* Ta5N6 in P63/mcm, O trapped at a vacancy of Ta, the lowest of the inequivalent Ta sites, O next to 2 Ta and 4 N: r²SCAN+rVV10 on rescaled r²SCAN geometries (remark: not checked against measurements; the real crystal is probably full of vacancies, unlike this ideal one; includes the vacancy's move to another kind of site; a site further from the vacancy may bind it more) binding energy of interstitial O to the vacancy (positive if they attract, without zero-point energy) -0.20 eV, binding energy of interstitial O to the vacancy (positive if they attract, with zero-point energy from r2SCAN) -0.19 eV
* niobium nitride Nb4N3 in I4/mmm, oxygen trapped by the nitrogen vacancy, most stable of the nonequivalent N vacancy sites, O neighboring 6 Nb: RPBE on rescaled r²SCAN geometries (remark: not checked against measurements; the lowest interstitial has a host atom off its site, which may take a high barrier to reach; in the undisturbed crystal it would dissolve less, bind to vacancies more strongly and perhaps move faster) binding energy of interstitial O to the vacancy (positive if they attract, without zero-point energy) 1.06 eV, binding energy of interstitial O to the vacancy (positive if they attract, with zero-point energy from r2SCAN) 1.05 eV